Simulation summary

At the HISS level, La2NSeF (space group C2/m) shows a theoretical smallest direct gap of 3.637 eV.

At the r²SCAN level, ordered In0.5Ga1.5B2As3Sb (space group P1) shows a theoretical band gap of 0.0 eV.

According to r²SCAN, MnV3Zr2 (space group R-3m) has a lattice constant a of 5.301 Å and a lattice constant c of 11.72 Å.

According to HSE, Ge2Bi2S5 (space group P-3m1) (remark: doubtful: it includes the strain energy of another functional's geometry) has a formation energy of -0.2 eV/atom.

According to HISS, the (100) facet of Ga2BAs3 (space group I-4m2) (3.8 Å slab) has a theoretical smallest direct gap of 2.269 eV.

According to GGA-PBEsol, the (10-10) facet of Ga3RuCa2 (space group P6_3/mmc) (9.5 Å slab) has a work function of 2.7 eV.

According to HSE, a thin film exposing the (10-10) face of TiTl2LiCl6 (ca. 12 Å thick, in the ordered crystal's own setting, outermost Cl sites occupied by F) (remark: doubtful: the result may have an error that comes from the set-up or the analysis) has a largest spin moment on one atom of 0.712 μB.

According to r²SCAN, Zn7S3TeSe3 (space group Cm) has a mean distance from Te to its 4 nearest neighbours of 2.588 Å and a mean distance from Se to its 4 nearest neighbours of 2.446 Å.

At the HSE level, substitutional P on the O site (P_O) in antiperovskite SnSr3O (space group Pm-3m) (1/7 substitution) shows a substitution energy of 4.8 eV.

At the r2SCAN+D3(BJ)+SOC level, the (110) facet of AlCu2Ag (space group P4mm) (10.9 Å slab) shows a density of states within about 0.2 eV of the Fermi level of 0.328 states/eV per atom.

According to r²SCAN, the (100) facet of Ba4AsBr5 (space group Immm) (9.7 Å slab) has an electron affinity of 1.8 eV.

According to HSE, ordered Ba0.5Sr0.25Ca0.25Te (space group P2/m) has a volume of 39 Å³/atom.

According to SevenNet-0+D3(BJ) (machine-learned potential), neutral Si on the Ge site (Si_Ge) (next to 1 Si and 3 Sn) in ordered Sn0.5Si0.125Ge0.375 (space group Pm) (32-atom supercell, elemental reference states) has a formation energy of 0.2 eV.

According to MACE-MPA-0 (machine-learned potential), a neutral Te vacancy (V_Te) (site 3 of 4) in Hg3Cd4Se3Te4 (space group Cm) (42-atom supercell, elemental reference states) has a formation energy of 1.2 eV.

According to r²SCAN, substitutional Bi on the Te site (Bi_Te) (site 2 of 2) in Al2CaTe4 (space group Cccm) (1/16 substitution) has a substitution energy of 2.1 eV.

According to r²SCAN, ordered Mg0.5Cd2.5Y4Ag (space group I4/mmm) has a volume of 26 Å³/atom.

According to r²SCAN, the (100) facet of Ga2Nb2Hf (space group P4/mbm) (14.0 Å slab) has a mean distance to the nearest neighbour of 2.626 Å, a distance between the film's outermost nuclei of 12.62 Å and a shortest distance between two atoms of 2.506 Å.

According to rev-vdW-DF2, a neutral Cd interstitial (Cd_i) in CdSrSbBr (space group R-3m) (supercell size: 32 atoms) has a theoretical gap between filled and empty levels of 0.000 eV.

At the PET-OMat-S (machine-learned potential) level, Pd5Fe3 (space group Cmmm) shows a formation energy of -0.1 eV/atom.

According to HSE, In2AlAs3 (space group C2) has a formation energy of -0.4 eV/atom.

At the GGA-PBEsol level, the (100) facet of Ir2Hf2La (space group I4/mmm) (6.7 Å slab) shows a density of states within about 0.2 eV of the Fermi level of 1.022 states/eV per atom.

According to BLYP, the (10-10) surface of CrIr2 (space group P-62m) (6.2 Å film) has a work function of 4.4 eV.

At the vdW-DF-cx level, substitutional Ti on the Lu site (Ti_Lu) (8-fold site) in Sn3Lu5 (space group P6_3/mcm) (x_Ti = 10%) (remark: doubtful) shows a net spin moment of the cell of 0.968 μB and a largest spin moment on one atom of 0.801 μB.

At the GGA-PBEsol level, substitutional Ta on the Pt site (Ta_Pt) (4-fold site) in Pt2Si (space group P31m) (1/18 substitution) shows a lattice constant a of 6.568 Å, a lattice constant c of 3.487 Å, a mean distance from the doped site to its 4 nearest neighbours of 2.598 Å and a change in volume per atom of 1.302 %.